First-principles data

With MS-B86bl, we obtain for the (1 0 1) surface plane of HfCuGe2 (P4/nmm, no. 129) (3.5 Å thick film) a near-Fermi-level density of states (DOS, window half-width ≈ 0.2 eV) of 0.553 states/eV per atom.
Calculations on YSI (Pmmn, no. 59) with r2SCAN+D3(BJ)-ATM+SOC yield a calculated band-gap energy of 3.0 eV.